Simulation summary

Crystal, Symmetry, Case, Functional, Remark, Result
TaTiWMo5 intermetallic, "P42/mmc, #131", -, HSE06 hybrid DFT, doubtful: it includes the strain energy of another functional's geometry, ΔH_mix relative to TaW2Mo5 (P42/mmc) and TaTi2Mo5 (P42/mmc) -40.77 meV atom⁻¹
Y5Pd4In intermetallic, "P4/mmm, #123", "(101) surface plane, 6.9 Å thick layer", HSE06 hybrid DFT, doubtful: it includes the strain energy of another functional's geometry, γ_surf 1.4 J m-2
TbRh2B2C(100) slab, "I4/mmm, #139", 5.6 Å thick layer, DFT (PBEsol), -, E_vac − E_F 4.2 eV
PtZnAg7, Imm2, -, HSE06 hybrid DFT, -, heat of formation -0.1 eV per atom
nickel gallium antimonide Ni8Ga2Sb, -, "(001)-cut slab, thickness: approx. 11 Å, indexing: ordered cell, substitution: Co for outermost Ni", HSE06 hybrid DFT, -, magnetic moment per atom 0.5 Bohr magnetons per atom
Au2Ag8InSn, P-1, -, DFT (PBEsol), -, DOS near E_F (about ±0.4 eV) 0.289 states/eV per atom; ΔH_mix relative to AuAg4In (C2/m) and AuAg4Sn (C2/m) 0.353 meV atom⁻¹
ordered CaCuAs0.5Sb0.5(11-20) slab, "P-6m2, #187", 6.4 Å thick layer, HSE06 hybrid DFT, -, computed min. direct gap 1.044 eV
ordered Si3.5Ge2.5C, "C2, #5", "neutral v_{C} center, supercell of 56 atoms", RS-DDH, -, computed largest eigenvalue gap in the neighborhood of the Fermi level 0.334 eV; computed energy gap between occupied and unoccupied states 0.334 eV
Ba2Rh5Ge4, Fmmm, "neutral Rh-on-Ge antisite, 33-atom cell, from the pure elements", PET-OMat-S (machine-learned potential), -, E_f 1.9 eV
SbSeCl, P21/m, "sheet, 1 layer", r²SCAN+D3(BJ), doubtful: it relaxed to a cell whose proportions differ from the given one's by over 8%, cleavage energy 0.2 J m-2
strontium tin sulfide SrSnS2, "Pmn21, #31", "(100) surface plane, 10.4 Å thick layer", HISS, -, computed E_g 1.1 eV
ordered K0.6Na0.4I(010) slab, "Immm, #71", 10.3 Å thick layer, HSE06 hybrid DFT, -, average distance from each atom to its closest neighbor 3.355 angstrom; distance between the top and bottom atomic planes of the slab 7.194 angstrom; separation of the closest pair of atoms 3.176 angstrom
TaWMo2, -, "(010) film, about 9 Å thick (on the ordered crystal's own axes), with Nb for the outermost Mo", DFT (PBEsol), -, E_vac − E_F 4.7 eV
strontium rhodium antimonide Sr6RhSb2, "P-62m, #189", "(10-10) surface plane, 22.5 Å thick layer", r2SCAN meta-GGA, -, γ_surf 0.4 J m-2
YbPb intermetallic, "P4/mmm, #123", "(110) surface plane, 10.0 Å thick layer", r²SCAN+SOC, -, computed E_g 0.0 eV
GeSi7, Pmma, "Al substituting for Si (site 4 of 5), 1 in 28", DFT-LDA, -, computed largest eigenvalue gap in the neighborhood of the Fermi level 0.247 eV; computed energy gap between occupied and unoccupied states 0.000 eV
Ba2GeO2Te2, P21/m, -, HSE12s, -, computed E_g 1.5 eV
Ir2PdGa3 intermetallic, "P4/mmm, #123", -, r²SCAN+D3(BJ)+SOC, -, heat of formation -0.5 eV per atom
Ti4GaGe7, C2, "Si substituting for Ge (site 1 of 5), 1 in 28", r2SCAN meta-GGA, -, DOS near E_F (about ±0.4 eV) 0.271 states/eV per atom
VHf2TaC4, R-3m, "neutral V vacancy, 32-atom cell, from the pure elements", PET-OMat-S (machine-learned potential), -, E_f 6.1 eV
Y2Pd5Si2, P4/mmm, "Zn substituting for Si, 1 in 8", N12, -, DOS near E_F (about ±0.4 eV) 0.369 states/eV per atom
PtCu4Ga intermetallic, "P-3m1, #164", "(10-10) surface plane, 10.8 Å thick layer", DFT (PBEsol), -, DOS near E_F (about ±0.2 eV) 0.353 states/eV per atom
K2CdSn intermetallic, "Cmcm, #63", "neutral Cd_{i} center, 32-atom simulation cell, with respect to the elemental phases", PET-OMat-S+D3(BJ) (machine-learned potential), -, E_f 1.1 eV
ordered TiGe0.5Si1.5(110) slab, "Pmm2, #25", 4.5 Å thick layer, r²SCAN+D3(BJ)+SOC, -, DOS near E_F (about ±0.2 eV) 0.536 states/eV per atom
indium gallium arsenide InGa2As3, "C2221, #20", "(110) surface plane, 11.0 Å thick layer", r2SCAN meta-GGA, -, γ_surf 0.9 J m-2
Ir8Cu intermetallic, "I4/mmm, #139", "(100) surface plane, 12.1 Å thick layer", PET-MAD-S 1.6 (machine-learned potential), -, γ_surf 2.9 J m-2
ordered BeZn2.5Hg1.5Te5, "Pm, #6", -, LC-ωPBE, -, median optical excitation energy 9.874 eV
Cr5MnRh6 intermetallic, "Cmmm, #65", "(010) surface plane, 11.3 Å thick layer", SevenNet-l3i5 (machine-learned potential), not the ground state, γ_surf 1.9 J m-2
barium gold indium oxide Ba2AuInO4, "P4/mmm, #123", "Tl_{In} center, 1-in-4 replacement", r2SCAN meta-GGA, -, cell length a 4.179 angstrom; c-axis lattice parameter 8.590 angstrom; average distance from the impurity site to the 6 nearest atoms 2.207 angstrom; relative variation of the volume per atom 1.632 %
TlGeF2Br, "P-1, #2", "neutral v_{Tl} center, supercell of 30 atoms", DFT-LDA, -, total spin magnetic moment of the cell 1 μB; maximum atom-resolved spin moment 0.414 μB
silver copper oxide AgCu2O4, "P-1, #2", "Cd_{Cu} center (site 1 of 2), doped with 25% cadmium", DFT (PBEsol), -, cell length a 4.948 angstrom; lattice constant b 3.409 angstrom; c-axis lattice parameter 5.222 angstrom; average distance from the impurity site to the 4 nearest atoms 2.148 angstrom; relative variation of the volume per atom -1.221 %
ordered Sr0.5Ca0.5AuGa(11-20) slab, "P-3m1, #164", 9.1 Å thick layer, HISS, doubtful: it includes the strain energy of another functional's geometry, γ_surf 0.9 J m-2